DFT (PBE) run on K2Se3 (space group Cmc21) (remark: doubtful: it includes the strain energy of another functional's geometry) finished: formation energy from the elements = -0.80 eV atom⁻¹
PBE+D3 run on ordered Mg0.5Zn0.5Te (space group P3m1, No. 156) finished: formation energy from the elements = -0.56 eV atom⁻¹
MACE-MPA-0 (machine-learned potential) run on Pb4SOSeTe (space group P2/m) finished: formation energy from the elements = -0.54 eV atom⁻¹
PBE+D3(BJ) run on Hf3ZrSSe7 (space group Cm) finished: formation energy from the elements = -1.38 eV atom⁻¹